{"formula": "TiSe(1 0 0) surface", "sg": "#62", "case": "film 9.6 angstroms in thickness", "xc": "PBEsol", "remark": "doubtful: the cells may differ in a second way, such as a distortion that only some of them made, so their differences needn't come from the stated change", "vacuum work function [eV]": 4.73}
{"formula": "ZrTi(10-10) surface", "sg": "#164", "case": "film 5.3 angstroms in thickness", "xc": "PBE", "vacuum work function [eV]": 3.80}